r²SCAN+rVV10 predicts that glassy La₂O₃-TiO₂-SiO₂ (42.9 mol% La₂O₃ and 7.1 mol% SiO₂, balance TiO₂) (remark: a learned potential made the glass) has a κ_min (Cahill-Pohl, 300 K) of 0.83 W/(m K), a high-T Cahill-Watson-Pohl minimum thermal conductivity of 0.92 W/(m K), a longitudinal sound speed c_L of 4.91 km s⁻¹ and a transverse acoustic velocity of 2.44 km s⁻¹.
r2SCAN gives a-Fe₇₅.₈Si₁₃B₉Nb₂Ag₀.₂ (remark: a learned potential made the glass) a mass density of 7.09 g/cm³.